Computed values

Crystal & Space group & System & Method & Remark & Result \\
\hline
α-Al2O3 & R-3c, rhombohedral & Nb_Al defect, charge +2 & DFT-PBEsol & - & on-site force constant of Nb (softest direction) 29.1 eV/Å²; on-site force constant of Nb (intermediate direction) 37.7 eV/Å²; on-site force constant of Nb (stiffest direction) 37.7 eV/Å² \\
3C-SiC & F-43m & Nb on Si's site, charge +1 & hybrid DFT (HSE06) & from a small supercell, whose images affect the defect strongly & on-site force constant of Nb (in any direction) 30.7 eV/Å² \\